First-principles data

According to GGA-PBEsol, HfWTi2O8 (Cm) has a density of states within about 0.4 eV of the Fermi level of 0.337 states/eV per atom. According to GGA-PBEsol, NbCo6Ge4Si2 (P-6m2) has a density of states within about 0.4 eV of the Fermi level of 0.739 states/eV per atom. At the LDA level, Nb2WMoS8 (P-6m2) (remark: doubtful) shows a density of states within about 0.4 eV of the Fermi level of 0.360 states/eV per atom. At the r2SCAN+SOC level, Y2CoGa8 (P4/mmm) shows a density of states within about 0.4 eV of the Fermi level of 0.324 states/eV per atom. According to LDA, RhCo3Ni4Al8 (P4/mmm) (sheared by +0.75% between the [110] and [001] axes) has a density of states within about 0.4 eV of the Fermi level of 0.503 states/eV per atom, an energy relative to the unstrained cell of 0.285 meV/atom and a shear stress of 1.063 GPa. According to r²SCAN, TaPO (P2_1/c) has a density of states within about 0.4 eV of the Fermi level of 0.315 states/eV per atom. At the GGA-PBEsol level, LaZn3Si2 (P6/mmm) (started as P63/m) shows a density of states within about 0.4 eV of the Fermi level of 0.440 states/eV per atom and an energy relative to the P6/mmm structure of 2.72 meV/atom. According to GGA-PBEsol, Cr2Nb2C3Si (P3m1) (remark: doubtful) has a density of states within about 0.4 eV of the Fermi level of 0.687 states/eV per atom, a spin polarisation near the Fermi level of 16.37 % and a largest spin moment on one atom of 1.364 μB. At the GGA-PBE level, TiAl2N3 (Pmmn) shows a density of states within about 0.4 eV of the Fermi level of 0.167 states/eV per atom. At the GGA-PBE level, ScCd2 (I4_1/amd) shows a density of states within about 0.4 eV of the Fermi level of 0.844 states/eV per atom. At the GGA-PBEsol level, PdCo7Si4 (Pmm2) shows a density of states within about 0.4 eV of the Fermi level of 0.966 states/eV per atom, a spin polarisation near the Fermi level of -10.85 % and a largest spin moment on one atom of 0.437 μB. At the LDA level, Ti2NbVS8 (Pmmm) (sheared by +1.5% between the [010] and [100] axes) shows a density of states within about 0.4 eV of the Fermi level of 0.521 states/eV per atom and a largest spin moment on one atom of 0.000 μB. At the GGA-PBE level, CoZnO2 (P3m1) (spins alternating (0001) planes) (remark: doubtful) shows a density of states within about 0.4 eV of the Fermi level of 0.372 states/eV per atom. At the r²SCAN level, CoWP (Pnma) (+3% biaxial strain in the (001) plane) shows a density of states within about 0.4 eV of the Fermi level of 0.548 states/eV per atom. According to GGA-PBE, BaSr2Pb3O9 (P4/mmm) (remark: doubtful) has a density of states within about 0.4 eV of the Fermi level of 0.125 states/eV per atom. At the vdW-DF-C09 level, TiTaSi4 (P2_1/m) (ordering with P21/m symmetry, 33% of pairs unlike) shows a density of states within about 0.4 eV of the Fermi level of 0.392 states/eV per atom.